First-principles data

| crystal | space group | system | method | remark | result |
|---|---|---|---|---|---|
| CoPt4 | - | (10-11)-cut slab, thickness ≈ 7 Å, indexed as {733} in the underlying cubic cell, Ni substituted for the outermost Pt | DFT (r2SCAN) | - | electron work function 5.22 eV |
| Ca2Ir2InSn3 | #8 | - | optPBE-vdW | - | N(E) within ~0.4 eV of EF 0.416 states/eV per atom |
| YMn3Al4O12 | Im-3 | Pb substituting for Mn, 1 in 6 | LDA+U | not the ground state; doubtful: the moment doesn't fit the electron count, so bands are partly filled on this k-mesh | calculated largest gap near EF 1.393 eV; calculated energy of the lowest unoccupied state relative to the highest occupied state 0.000 eV |
| K2MgCl2I2 | #139 | Te-on-Cl substitution, site fraction 1/10 | DFT (PBEsol) | - | ΔE_sub 3.50 eV |
| ordered In0.2Al0.8P0.4As0.6 | #119 | neutral P-on-Al antisite defect (site 2 of 2), 30 atoms per supercell, pure elements as reference | SCAN+rVV10 | doubtful: it includes the strain energy of another functional's geometry | ΔEf 3.28 eV |
| (100)-oriented CaRhBi2 surface | #129 | 9.0 Å thick film | r²SCAN+D3(BJ)+SOC | doubtful: it includes the strain energy of another functional's geometry | surface energy γ 0.69 J/m² |
| Sr2CuP2O8 | #12 | neutral O interstitial, simulation box of 26 atoms | r²SCAN+D3(BJ) | not the ground state | total spin magnetic moment of the cell 2 μB; largest local spin magnetic moment μ_spin 0.708 μB |
| Fe2B | #140 | Ru-on-Fe substitution, site fraction 1/16 | r²SCAN-L | - | N(E) within ~0.4 eV of EF 0.671 states/eV per atom; spin polarisation near the Fermi level -19.05 %; total spin magnetic moment of the cell 29.67 μB; largest local spin magnetic moment μ_spin 2.106 μB |
| Mo2C | #60 | B-on-C substitution, site fraction 1/8 | DFT (r2SCAN) | - | lattice parameter a 4.727 Å; b lattice parameter 6.068 Å; cell parameter along the c axis 5.237 Å; average distance from the dopant site to its 6 nearest neighbors 2.147 Å; change in average atomic volume 0.569 % |
| RhPd4Zn5 | P4/mmm | (101) surface, 5.9 Å film | DFT (PBEsol) | - | electron work function 4.39 eV |
| KICl2 | P63/mmc | Rb substituting for K, 1 in 8 | DFT (r2SCAN) | - | lattice parameter a 5.012 Å; cell parameter along the c axis 15.54 Å; average distance from the dopant site to its 6 nearest neighbors 3.291 Å; change in average atomic volume 1.548 % |
| (100)-oriented CaCo2B2N surface | #139 | 3.4 Å thick film | hybrid DFT (HSE06) | - | magnetic moment per atom 0.57 μB per atom |